Simulation summary

When perovskite-phase BaZrO3 with 2 niobium substituted for zirconium and 1 barium vacancy for every 8 formula units (lowest-energy arrangement among those sampled, no residual stress, space group R-3m, pseudocubic axes a ≤ b ≤ c, single domain, 0 K, constant-strain conditions) is calculated with LDA (remark: the same calculation in r2SCAN+rVV10 missed its lab check), the lowest principal static dielectric constant is 66.4, the intermediate principal static dielectric constant is 66.4 and the maximum static dielectric eigenvalue ε_max is 90.2. When perovskite-type CaTiO3 in which bismuth replaces 1 of the calcium atoms and scandium replaces 1 of the titanium atoms in 8 formula units (single stress-free SQS, space group P1, pseudocubic axes a ≤ b ≤ c, single-domain response at 0 K and constant strain) is calculated with r²SCAN+rVV10 with PBEsol's Born charges and ε∞ (remark: this method missed its lab check; the perovskite cell's tilts and polarity may come from its cation order; functionals disagree on how polar it is; the cell is polar, so this may be a frozen ferroelectric's response; r2SCAN+rVV10 overestimates undoped CaTiO3's permittivity), the lowest principal static dielectric constant is 95.9, the intermediate principal static dielectric constant is 116 and the maximum static dielectric eigenvalue ε_max is 137. We ran LDA on perovskite NaTaO3 ((110) film at 0% biaxial strain, space group P-1, pseudocubic axes a ≤ b, single domain at 0 K and fixed strain) (remark: the same calculation in r2SCAN+rVV10 missed its lab check; the soft mode is very sensitive to the pseudopotentials) and found that its lowest principal static dielectric constant is 98.6, its intermediate principal static dielectric constant is 113 and its maximum static dielectric eigenvalue ε_max is 127. When perovskite-type SrTiO3 in which calcium replaces 6 of the strontium atoms and zirconium replaces 6 of the titanium atoms in 8 formula units (single stress-free SQS, space group P1, pseudocubic axes a ≤ b ≤ c, single-domain response at 0 K and constant strain) is calculated with r²SCAN+rVV10 with PBEsol's Born charges and ε∞ (remark: this method missed its lab check; the perovskite cell's tilts and polarity may come from its cation order; the cell is polar, so this may be a frozen ferroelectric's response; omits the quantum motion that keeps real SrTiO3 non-polar), the lowest principal static dielectric constant is 29.9, the intermediate principal static dielectric constant is 43.0 and the maximum static dielectric eigenvalue ε_max is 65.9.